Simulation summary

Compound & Symmetry & System & Method & Theoretical min. direct gap [eV] \\
\hline
RbScS2 & R-3m & - & DFT-PBEsol & 2.434 \\
tetragonal perovskite lead titanium oxide & - & +2% biaxial strain in the (001) plane & DFT-HSE06 & 3.180 \\
Al3P2Sb & I-4m2 & +1.6% biaxial strain in the (001) plane, other dimensions held & PBE+D3 & 1.167 \\
Zn2STe & P3m1 & - & DFT-PBEsol & 0.202 \\